Crystal & Symmetry & Case & Method & Mean density of states in a window of roughly ±0.2 eV centred on EF [states/eV per atom] \\
\hline
Sn1 Zr3(1 1 1) & Pm-3m, cubic & 7.6 Å film & r²SCAN+SOC & 1.315 \\